First-principles data

Crystal  Space group  System  Method  Remark  Result  expt.
Pb<sub>2</sub>Cd<sub>3</sub>S<sub>3</sub>Te<sub>2</sub>  R3m  -  DFT-PBEsol  without LO-TO splitting  highest zone-center phonon frequency 259 cm-1  -
YLu3Sb2S2  Cm  -  DFT-PBEsol  -  elastic Debye temperature 286.5 K  -
silicon  C2/m  +4.5% isotropic strain within the (001) plane  SCC-DFTB (tight binding)  -  calculated smallest direct gap 0.416 eV  unstrained Si (Fd-3m): smallest direct gap = 3.5 eV (298 K, at zone centre)
CsSe  P-6m2  -  MN15-L  -  calculated smallest direct gap 1.058 eV  -